compound  symmetry  system  functional  electronic density of states near the Fermi level (within about 0.4 eV) [states/eV per atom]
Sr₉CaSi₆  C2/m, no. 12  neutral vacancy on the strontium sublattice (V_Sr) (site 2 of 3), 32-atom cell  HSE12s  0.496
Hf₅Mo₅Ge₆  P321, no. 150  -  LDA  0.691